First-principles data

Formula  Space group  Method  Result
calcium magnesium sulfide (Ca₅MgS₆)  C2/m  HSE06  calculated band-gap energy 3.5 eV
Sc₃Ag₂ intermetallic  I4/mmm  r²SCAN  volume dependence of the magnetic moment, ∂ln m/∂ln V -0.45; bulk modulus (K) 77.7 GPa
calcium silver germanide (Ca₂Ag₃Ge)  Fmmm  r²SCAN  germanium electric field gradient (Vzz) 6.88 ×10²¹ V/m²; EFG asymmetry (Ge) 0.00; modulus of the germanium nuclear quadrupole coupling e²Qq/h 32.6 MHz; highest ν_NQR(Ge) 5.43 MHz
C12H14Cl2N2Pd  P-1  r2SCAN+rVV10  number of electrons in occupied 2p states per N atom 3.3; mean energy of the filled nitrogen 2p states measured from the valence band edge -5.21 eV; number of electrons in occupied 1s states per H atom 0.7; mean energy of the filled hydrogen 1s states measured from the valence band edge -5.55 eV; number of electrons in occupied 4d states per Pd atom 8.7; mean energy of the filled palladium 4d states measured from the valence band edge -1.57 eV